Computed values

At the r2SCAN level, TiGeO4 (space group I4_1/amd, no. 141) (on the lattice of ZrGeO4) shows a calculated E_gap of 2.60 eV.